With HSE06 (relaxed in HSE06), we obtain for N_O in low-density a-InGaZnO4 (4.75 g/cm³) (site-averaged) (remark: a learned potential made the glass; not checked against measurements, and a related check on crystals missed) a (+/0) defect level below the bottom of the conduction band of 1.24 eV, a (0/−) defect level below the bottom of the conduction band of 0.77 eV, a (+/−) defect level above the top of the valence band of 1.66 eV, a (+/0) defect level above the top of the valence band of 1.42 eV and a (0/−) defect level above the top of the valence band of 1.89 eV.